According to r2SCAN+rVV10, WF₆ adsorbed on a β-Si₃N₄(101̄0) surface terminated with 4.5 NH₂ nm⁻² and 4.5 NH nm⁻² (molecularly adsorbed at 0.76 per nm²) (remark: a bond of the surface opens) has a net Bader charge on the adsorbate of -0.56 e and a vacuum level shift on adsorption of 1.26 eV.
According to rev-vdW-DF2, H loss from SiH₃N(CH₃)₂* to form SiH₂N(CH₃)₂* and H* on the Si-terminated (111) facet of C54-type TiSi₂ already bearing 5.9 I adatoms per nm² (1.36 nm² surface supercell) (remark: the layer has a lower arrangement that the search missed; the saddle has no imaginary mode on a rigid slab; the surface itself rearranges) has a Si-H distance in the transition state (breaking bond) of 2.00 Å, a net Bader charge on the adsorbate in the transition state of -1.01 e and a zero-point correction to the forward barrier of 0.01 eV.
According to hybrid DFT (HSE06), Sn on Ga's site with added H near the interface of amorphous HfO2 on amorphous InGa3Zn2O8 (1.2 Å into the amorphous InGa3Zn2O8 from interface 1) (remark: one site in one model; one charge is only metastable; includes a wider rearrangement of the stack; this method missed its lab check) has a transition level above valence band of amorphous InGa3Zn2O8 (+2/+1) of 4.64 eV.
According to DFT (r2SCAN), Al-site Ga adjacent to Al-site Hf in α-Al₂O₃ in R3̄c, #167 (defect charge of +1) has a Bader charge of O (mean over 3 atoms 1.5 Å from the defect's centre) of -1.53 e, a Bader charge of O (mean over 3 atoms 2.8 Å from the defect's centre) of -1.56 e, a Bader charge of O (mean over 3 atoms 2.9 Å from the defect's centre) of -1.55 e, a Bader charge of Al (mean over 3 atoms 2.9 Å from the defect's centre) of 2.52 e and a Bader charge of Al (mean over 2 atoms 3.0 Å from the defect's centre) of 2.52 e.
At the DFT (r2SCAN) level, GeTe in R3m (polar rhombohedral structure, in compression along [10-10], other stresses relaxed) (remark: past the first instability in r2SCAN) shows a distance between the Ge-Te neighbours that the load stretches most (at 20% compressive strain) of 3.954 Å, a distance between the Ge-Te neighbours that the load stretches most (at 21% compressive strain) of 3.917 Å, a distance between the Ge-Te neighbours that the load stretches most (at 21.7% compressive strain) of 3.903 Å, a distance between the Ge-Te neighbours that the load stretches most (at 22% compressive strain) of 3.870 Å, a distance between the Ge-Te neighbours that the load stretches most (at 22.5% compressive strain) of 3.821 Å and a distance between the Ge-Te neighbours that the load stretches most (at 23% compressive strain) of 3.782 Å.
At the TASK level, V_O near the interface of amorphous Al₂O₃ deposited on monolayer WSe₂ (4.1 Å deep in the a-Al₂O₃ layer measured from interface 1, bonded to 4 Al) (remark: one site in one model; a metastable level in HSE06; the same calculation in HSE06 missed its lab check) shows a transition level above valence band of monolayer WSe2 (+1/0) of 1.39 eV.
According to LAK on r2SCAN geometries, bulk CdTe (F-43m) in which 6.25% of the cadmium sites are occupied by copper (impurity density 9.0×10²⁰ cm⁻³) (non-SOC calculation, ordered array of charge-neutral dopants, undoped r2SCAN+rVV10 cell parameters) (remark: not checked against measurements) has a mean energy of the Cu d level in the valence band (above the valence band edge) of -0.45 eV, a bottom of the Cu d level in the valence band (above the valence band edge) of -0.71 eV, a top of the Cu d level in the valence band (above the valence band edge) of -0.19 eV, a filling of the Cu d level in the valence band of 99 % and a share on Cu of the Cu d level in the valence band of 34 %.
According to LC-ωPBE-D3(BJ)/SMD//B3LYP-D4, the reaction in which aqueous H₂O₂ retains its O–O bond while splitting the Ti–N bond of a Ti(OH)₃-NH₂ cluster mimicking an oxidized titanium nitride surface (with 3 extra explicit water molecules and 1 M etchant, route where the new group first attaches to the metal) (remark: this method missed its lab check; the metal has fewer neighbors than in many solids, so may react far more easily than its film; the metal may hold too few waters; ωB97M-V's barriers on metals are below measured ones) has a Gibbs energy barrier at 25 °C (largest rise from the reactants or any minimum reached first) of 45.2 kJ/mol and a log10 of the Eyring rate per bond in s⁻¹ (25 °C, 1 mol/L of etchant) of 4.9.
At the DFT (r2SCAN) level, a Ga atom (bonded to 5 O; 3.66 Å from the defect) at interstitial H (charge +1; as a hydroxyl; nearest metals Ga at 2.4 Å, Ga at 2.4 Å, Ga at 2.8 Å, Zn at 3.0 Å and Ga at 3.1 Å) in amorphous oxide with a metal composition of In:Ga:Zn = 1:4:1 (remark: such values missed their lab check; a learned potential made the glass) shows a quadrupole coupling C_Q of ⁷¹Ga of 19.1 MHz and a field-gradient asymmetry η of 0.15.
According to DFT (r2SCAN), substitutional Ni on the Al site at the Σ3 (112)[11̄0] symmetric tilt grain boundary of CsCl-type IrAl (solute at its minimum-energy site, area per solute 0.88 nm²) has a shortest Ni-Al distance from the solute of 2.35 Å, a shortest Ni-Ir distance from the solute of 2.58 Å, a Bader charge of the Ni solute of -0.09 e, a Hirshfeld magnetic moment of the Ni solute of 0.27 μB and a Voronoi volume of the Ni solute of 13.9 Å³.
At the DD-PBE0 on HSE06 geometries level, Ge-site P adjacent to Si-site P in zinc blende SiGe (an ordered alloy, charge +1, spin 1/2, about C3v symmetry, nucleus: P with 3 Ge at 2.38 Å and 1 P at 2.68 Å, part of the defect and with the most spin) shows a net spin on the atom (in its Voronoi cell) of 0.281 electrons.
According to LAK on r2SCAN geometries, an In atom (bonded to 6 O; 2.07 Å from the defect) at an O vacancy (charge +2; the missing O was bonded to 2 In and 2 Zn; nearest metals In at 2.1 Å, Zn at 2.4 Å, In at 2.6 Å, Zn at 2.8 Å and Zn at 2.8 Å) in amorphous In-Ga-Zn oxide (In:Ga:Zn = 5:1:3) (remark: such values missed their lab check, which had only other elements; a learned potential made the glass; includes a lasting rearrangement of the glass) has a quadrupole coupling C_Q of ¹¹⁵In of -264 MHz.
At the DFT-PBEsol level, B1 MgO with 1 of its Mg atoms replaced by Ti and 1 Mg site left vacant, in 16 formula units (lowest-energy arrangement found, stress-free, space group I4/mmm, pseudocubic axes with a ≤ b ≤ c, single domain at 0 K, clamped strain) (remark: the same calculation in r2SCAN+rVV10 missed its lab check; r2SCAN+rVV10 misses the rise in permittivity seen in real (Be,Mg)O films) shows a mean static permittivity of 13.2, a static permittivity along a of 14.2, a static permittivity along b of 14.2 and a static permittivity along c of 11.2.
According to r2SCAN+rVV10, the reaction P-O + CH3OH → P-OCH3 + H-O of one molecule with one P-O bond in Si₂₈B₆P₄O₇₅ model of BPSG with three B and two P for every 14 Si (unreacted molecule beside a typical bond of length 1.57 Å, where the P under attack has 4 O neighbors and the departing O has 1 P and 1 Si, at 163° to the bond) (remark: the glass is a bond-switching model) has a Bader charge of the attacked P of 3.78 e, a Bader charge of the leaving O of -1.61 e, a Bader charge of the molecule's O of -1.20 e and a Bader charge of the transferred H of 0.64 e.
At the hybrid DFT (HSE06) level, an O vacancy with added F near the interface of amorphous La2O3 on amorphous SiO2 (0.5 Å into the amorphous La2O3 from interface 1) (remark: one site in one model; a metastable level; includes a wider rearrangement of the stack; this method missed its lab check) shows a transition level above valence band of amorphous La2O3 (+1/0) of 4.56 eV and a transition level above valence band of amorphous La2O3 (0/-1) of 2.29 eV.
According to RPBE//rev-vdW-DF2, the reaction SiH2I2* → SiH2I* + I* on Co/Si-terminated CoSi(100) precovered with 8.5 Cl per nm² (1.17 nm² cell) (remark: the saddle has no imaginary mode on a rigid slab; the surface itself rearranges; the layer rearranges into a higher form than its reference, and a lower one may exist; the barrier may be too low, as DFT didn't follow the whole path) has an energy of the transition state relative to the gas-phase reactant of 4.02 eV.
At the hybrid DFT (HSE06) level, O-site N adjacent to a La-site vacancy in rhombohedral LaAlO₃ in R3̄c, #167 (lowest-energy configuration for each charge state) (remark: rough, as the host's stress is far from linear; the supercell may bias an open shell's anisotropy; not checked against measurements) shows a change in formation energy at a hydrostatic volume change of -1.5% (charge +1, Fermi level at the valence band top) of 52 meV, a change in formation energy at a hydrostatic volume change of +1.5% (charge +1, Fermi level at the valence band top) of -65 meV, a change in formation energy at +2% biaxial strain in the (001) plane (charge +1, Fermi level at the valence band top) of -64 meV and a change in formation energy at -1% strain under uniaxial stress along [100] in the most favourable orientation (charge +1, Fermi level at the valence band top) of 71 meV.
According to DFT (r2SCAN), a free-standing 1.2 nm thick (11-20) film of Ni2Al3 in P-3m1 (6 atomic layers, 300 K, current along [0001], by projection on atomic spheres) has a share of the ballistic conductance (layer 1 from the top, Al/Ni) of 20.9 %, a share of the ballistic conductance (layer 2 from the top, Al/Ni) of 16.3 % and a share of the ballistic conductance (layer 3 from the top, Al/Ni) of 12.8 %.
At the DD-r2SCAN level, Si-site Al adjacent to Si-site Sn in alpha-quartz SiO₂ in P3₂21, #154 (N↑ − N↓ equivalent to 2 μB at q = +1 and 1 μB at q = 0, higher-lying local minimum at q = 0) shows a transition level above valence band (+1/0) of 1.88 eV and a transition level below conduction band (+1/0) of 8.70 eV.
At the LC-ωPBE-D3(BJ)/SMD//B3LYP-D4 level, the aqueous cleavage of the Si-O bond of Si(OSiH3)2(SiH3)-OSiH3 (a cluster model of silicon's native oxide) by H3PO4 (3 further explicit waters, etchant at 1 mol/L, associative path) (remark: this method missed its lab check) shows a Gibbs energy barrier at 25 °C (largest rise from the reactants or any minimum reached first) of 73.7 kJ/mol and a log10 of the Eyring rate per bond in s⁻¹ (25 °C, 1 mol/L of etchant) of -0.1.
According to HISS, an O vacancy with added H near the interface of amorphous Al2O3 on β-Ga2O3(-201) (3.1 Å into the amorphous Al2O3 from interface 1) (remark: one site in one model; the passivant doesn't stay bonded at the defect; includes a wider rearrangement of the stack; its depth differs with its charge; the same calculation in HSE06 missed its lab check) has a transition level above valence band of β-Ga2O3 (+3/+1) of 4.00 eV.
At the rev-vdW-DF2 level, the band of the antisymmetric C-H stretch of CH3 bonded to Al (2 modes per cell) at the reacting site after the step AlMe3 → AlMe2* + Me* on Ru(0001) surface with a (2×2) overlayer of O in hcp hollows at 0.25 ML coverage (1.0 nm² supercell) (remark: the product may have lower forms) shows a mean length of the stretching bonds of 1.103 Å.
According to hybrid DFT (HSE06), Y on Ge's site in α-quartz GeO2 in P3121 (charge +2, spin 3/2, about C1 symmetry, nucleus: O with 1 Ge at 1.82 Å and 1 Y at 2.39 Å, 2.9 Å from the atom with the most spin) (remark: a lower, rearranged state exists; a state with opposed spins is lower; the ground state is unsure) has an isotropic ¹⁷O hyperfine coupling a of -17.7 MHz, an axial ¹⁷O hyperfine coupling b (A∥ = a + 2b) of -44.8 MHz, a quadrupole coupling eQVzz/h of ¹⁷O of -14.0 MHz, a field-gradient asymmetry η of 0.75, a net spin on the atom (in its Voronoi cell) of 0.925 electrons and a net s spin on the atom (in its PAW sphere) of 0.013 electrons.
According to DFT (r2SCAN), missing O atom with F added, near the boundary of amorphous HfO₂ on amorphous Al₂O₃ (in the amorphous HfO₂, 1.9 Å away from interface 1) (remark: one site in one model; not checked against measurements) has a binding energy (positive if bound) relative to a free F atom (charge 0 before and after) of 6.90 eV, a binding energy (positive if bound) relative to a free F atom (charge -1 before and after) of 6.76 eV and a binding energy (positive if bound) relative to a free F atom (Fermi level at the CBM of amorphous HfO2) of 6.06 eV.
At the DFT (r2SCAN) level, interstitial F near the interface of amorphous Al2O3 on amorphous InGaZn4O7 (3.7 Å into the amorphous Al2O3 from interface 1, bonded to 1 Al at charge +1, bonded to 2 Al at charge -1) (remark: one site in one model; shallow levels aren't counted) shows a stable charge across the gap of amorphous InGaZn4O7 of -1 e.
At the r2SCAN+rVV10 level, the reaction SiH4(g) → SiH3* + H* (dissociative adsorption; SiH3 goes to the In atom and H to the N atom) at two top atoms that face each other across a trough (bare In and bare N) on clean (101̄0) face of InN (surface cell area 1.61 nm²) shows a Bader charge of the reacting In atom at the transition state of 1.48 e, a Bader charge of the reacting N atom at the transition state of -1.41 e, a Bader charge of the reacting Si atom at the transition state of 2.08 e and a Bader charge of the reacting H atom at the transition state of -0.10 e.
At the r2SCAN+rVV10 level, EtOH adsorbed on a free monolayer of MoSe2 (molecularly adsorbed at 0.66 per nm²) (remark: not checked against measurements) shows an adsorption energy (negative if bound) of -0.29 eV.
At the optB88-vdW on rev-vdW-DF2 geometries level, an ordered monolayer of the phosphonic acid C4H11O3P (R-PO(OH)2 → RPO3H* + H*, R = butyl, H* on a surface anion) on bare monoclinic ZrO2(001) (3.73 molecules per nm², 1 per cell) (remark: not checked against measurements; the surface may rebuild to a lower form) shows a reaction energy per molecule (from the uncoated surface and the gas, negative if favourable) of -3.73 eV.
At the hybrid DFT (HSE06) level, an In dangling bond (backed by two P and one O) with added F near the interface of Al2O3 on In-terminated InP(001) (0.3 Å into the InP from interface 2, the lower cation-terminated (001) face of InP against Al2O3) (remark: one site in one model; the passivant also bonds to other atoms) shows a net spin moment (charge state 0) of 0.00 μB, a length of the F atom's shortest bond, to In (charge state 0) of 2.163 Å and an intrinsic atomic orbital (IAO) charge of the F atom (charge state 0) of -0.56 e.
At the HSE06+D3(BJ)//r2SCAN+rVV10 level, a 6-atom W cluster on Si(111), with one CH3 on each top Si atom (lowest form found, unreacted with the surface) (remark: the same calculation in r2SCAN+rVV10 missed its lab check; the intact adatom is only metastable; rests on an intact structure that is metastable against reacting with the surface; the program warned about an electronic state) shows a binding energy per atom against isolated adatoms (positive if bound) of 3.87 eV.
At the rev-vdW-DF2 level, adsorbed CH₃O on Mo(110) with preadsorbed Cl at 5.3 atoms/nm² (1.12 nm² surface supercell) shows a shortest bond from adsorbate O to surface Mo of 2.10 Å, a C-H bond length within the adsorbate of 1.10 Å and a C-O bond length within the adsorbate of 1.44 Å.
At the DFT (r2SCAN) level, Lu on Hf's site next to W on Hf's site in monoclinic HfO2 in P21/c (in its lowest form at each charge) (remark: not checked against measurements) shows a relaxation volume (charge -1, Fermi level at the valence band top) of 3.3 Å³ and a relaxation volume (charge -1, Fermi level at the conduction band bottom) of 2.4 Å³.